Ba2Sr4Hf3O10S2 (space group Cmce) / DFT (r2SCAN) / self-trapping energy for holes 0.03 eV / ε$_{STH}$ − ε$_{VBM}$ 1.14 eV
Ba$_3$Nd$_2$Ag$_2$O$_5$Te$_2$ (space group No. 36) / TASK (remark: 4f levels left out) / calculated E$_g$,dir^TASK − E$_g$,fund^TASK 0.00 eV
yttrium hydride oxide (YHO) (space group No. 62), (011)-oriented surface / DFT (r2SCAN) / ionization potential (IP) 5.70 eV
LiP$_3$H$_2$ (space group No. 33) / DFT (r2SCAN) / mean atomic volume 16.8 Å^3/atom
HgGa$_2$O$_4$(210) (space group No. 62) / DFT (r2SCAN) / surface energy σ 0.98 J/m2
Pd$_2$PtGa (space group No. 127) / DFT (r2SCAN) / mass density 13.41 g/cm^3 / E$_{coh}$ 4.66 eV atom⁻¹ / DOS at the Fermi level 0.633 per eV per atom
Pb$_4$La$_2$O$_{11}$ (space group No. 14) / DFT (r2SCAN) / magnetization M 0.00 Bohr magnetons per atom
LiAlO2 (space group I41/amd) / DFT (r2SCAN) / shear modulus of elasticity 142 GPa / elastic modulus 335 GPa
Rh$_2$Ir$_2$Pt$_4$P$_3$(001) (space group No. 109) / DFT (r2SCAN) / surface energy σ 1.58 J/m2
BaIr8Ga6Bi2 (space group P4/mmm) / DFT (r2SCAN) / magnetization M 0.00 Bohr magnetons per atom
MnIr$_3$Ga$_2$(010) (space group No. 71) / DFT (r2SCAN) / surface energy σ 1.89 J/m2
BaCaTe2 (space group R-3m) / r²SCAN+rVV10 / mean atomic volume 37.3 Å^3/atom
Cu$_2$CdO$_4$ (space group No. 141) / hybrid DFT (HSE06) / calculated E$_g$ 2.41 eV
Ra$_2$OsO$_6$ (space group No. 225) / DFT (r2SCAN) / mass density 8.27 g/cm^3 / ΔE vs. competing phases -83 meV/atom / E$_{coh}$ 5.16 eV atom⁻¹
Hf$_2$Zr$_4$Ru$_7$Ag$_2$ (space group No. 139) / DFT (r2SCAN) / magnetization M 0.00 Bohr magnetons per atom
indium monosulfide (InS) (space group No. 139) / DFT (r2SCAN) / mass density 5.46 g/cm^3 / ΔE vs. competing phases 44 meV/atom / E$_{coh}$ 3.34 eV atom⁻¹; vs expt.: InS (Pnnm): density 5.18 g/cm³
HfTcSi$_2$(100) (space group No. 55) / DFT (r2SCAN) / workfunction 3.95 eV
ordered LiMg$_6$In$_{0.5}$Ga$_{0.5}$S$_8$ (space group No. 123) / DFT (r2SCAN) / magnetization M 0.00 Bohr magnetons per atom
lanthanum dialuminide (LaAl$_2$) (space group No. 191), elements: metals / DFT (r2SCAN) (remark: another defect is cheaper) / minimum anti-site pair energy 3.48 eV
MgSi$_{10}$B$_2$O$_{24}$ (space group No. 8) / DFT (r2SCAN) / B$_0$ 24 GPa
CsSc2Zr2N5 (space group R-3m) / DFT (r2SCAN) / magnetization M 0.00 Bohr magnetons per atom
orthorhombic Y$_2$TiO$_5$ (space group No. 62) / hybrid DFT (HSE06) / calculated E$_g$^dir 5.39 eV / calculated E$_g$^SOC 5.25 eV / mass density 4.76 g/cm^3 / ΔE vs. competing phases -29 meV/atom
CuBe$_2$P$_2$N$_5$ (space group No. 36) / DFT (r2SCAN) / mean atomic volume 8.5 Å^3/atom
Hg$_3$(BF$_4$)$_2$F$_4$ (space group No. 15) / HSE06+D3 / magnetization M 0.00 Bohr magnetons per atom